PBEsol run on γ-CuI (F-43m), -1.5% biaxial strain in the (111) plane finished: lattice constant a = 5.909 Å, density = 6.134 g/cm³, mean distance to the nearest neighbour = 2.559 Å, shortest distance from I to its first shell of neighbours = 2.559 Å, longest distance from I to its first shell of neighbours = 2.561 Å, strain normal to the (111) plane = 1.278 % [lab value: unstrained CuI (cubic, F-43m): density = 5.62 g/cm³; unstrained CuI (zincblende (B3), F-43m): a = 6.04 Å (298 K)]